First-principles data

Formula	Symmetry	Method	Density of electronic states g(E) within roughly 0.4 eV on either side of the Fermi level [states/eV per atom]
In3N2Sb	P31m	PBEsol	0.224